Formula; Symmetry; Case; Theory; Remark; Result
Pt₅AgCu₃Al₃; P2/m, #10; -1% biaxial strain in the (100) plane; MACE-MPA-0 (machine-learned potential); -; "energy relative to the unstrained cell 2.555 meV/atom; mean in-plane stress, positive in tension -2.892 GPa"
Ba₂CaWO₆; I4/m, #87; -3% biaxial strain in the (110) plane; vdW-DF; -; "energy relative to the unstrained cell 22.89 meV/atom; mean in-plane stress, positive in tension -8.039 GPa"
SiO2; P6222; +1% uniaxial strain along [1-100]; non-SCC DFTB (tight binding); -; "energy relative to the unstrained cell 0.503 meV/atom; uniaxial stress, positive in tension 1.255 GPa"
3R-MoSe₂; -; +2% biaxial strain in the (0001) plane, other dimensions held; PBE+D3(BJ); -; "energy relative to the unstrained cell 10.39 meV/atom; mean in-plane stress, positive in tension 4.222 GPa"
BaPbHf₂O₆; P4/mmm, #123; +4.5% shear strain between [110] and [001]; PET-OMat-S+D3(BJ) (machine-learned potential); -; "energy relative to the unstrained cell 7.275 meV/atom; shear stress 3.596 GPa"
WMoTe₄; -; nanosheet, +6% uniaxial strain along a shortest lattice vector, other dimensions held; PBE; doubtful; energy relative to the unstrained cell 28.97 meV/atom
InGaN₂; Cm, #8; -1% uniaxial strain along [010]; GFN1-xTB (tight binding); -; "energy relative to the unstrained cell 0.478 meV/atom; uniaxial stress, positive in tension -1.049 GPa"
rocksalt TiN; Fm3̄m, #225; +4.5% shear strain between [001] and [110]; MEAM (force field); -; "energy relative to the unstrained cell 11.07 meV/atom; shear stress 8.262 GPa"
Y₃InN₄; R3̄m, #166; +2.4% biaxial strain in the (0001) plane; PBE; -; "energy relative to the unstrained cell 17.49 meV/atom; mean in-plane stress, positive in tension 7.858 GPa"
InTe; C2/m, #12; -1.5% biaxial strain in the (001) plane; PBE+D3(BJ); -; "energy relative to the unstrained cell 2.508 meV/atom; mean in-plane stress, positive in tension -0.868 GPa"
Ti6GaAs; P-6m2; +2% biaxial strain in the (0001) plane; PBEsol; doubtful; energy relative to the unstrained cell 7.980 meV/atom
InGa₃Al₂N₆; Cm, #8; -1.5% biaxial strain in the (001) plane; PET-OMat-S (machine-learned potential); -; "energy relative to the unstrained cell 5.653 meV/atom; mean in-plane stress, positive in tension -5.070 GPa"